First-principles data

Na-doped Σ5 (310)[001] symmetric tilt grain boundary of bcc Mo, site of lowest segregation energy, one solute atom per 0.78 nm² by DFT (r2SCAN) => shortest Na-Mo distance from the solute 2.68 Å, Bader charge of the Na solute 0.72 e, Voronoi volume of the Na solute 18.5 Å³